## PtNi₃SiGe₃ in Pm, #6
GGA-PBE results
formation enthalpy: -0.38 eV/atom

## BaZrAl₈ in C2/m, #12
GGA-PBEsol results
formation enthalpy: -0.14 eV/atom

## MgZnSnO₄ in Pmma, #51
GGA-PBE results
formation enthalpy: -1.89 eV/atom

## Ca₃PI₃ in Pm3̄m, #221
PET-MAD-S 1.6 (machine-learned potential) results
formation enthalpy: -1.73 eV/atom

## Sn₃S₂Se in P3̄m1, #164
PET-MAD-S 1.6 (machine-learned potential) results
formation enthalpy: -0.42 eV/atom

## InGa₃Sb₃As in P3m1, #156
PET-OMAD-S (machine-learned potential) results
formation enthalpy: -0.11 eV/atom

## HgZnS₂ in P6₃mc, #186
PET-MAD-S 1.6 (machine-learned potential) results
formation enthalpy: -0.59 eV/atom

## TaVS₅ in Cmmm, #65
GGA-PBEsol results
formation enthalpy: -0.41 eV/atom

## LuGaO₃ in I4/mcm, #140
SevenNet-0 (machine-learned potential) results
formation enthalpy: -2.61 eV/atom

## MgZnNF in P6̄m2, #187
GGA-PBEsol results
formation enthalpy: -1.31 eV/atom

## TiNbAl₆ in P4/mmm, #123
PET-MAD-S 1.6 (machine-learned potential) results
formation enthalpy: -0.45 eV/atom

## WTiN₂ in P3̄m1, #164
GGA-PBEsol results
formation enthalpy: -1.12 eV/atom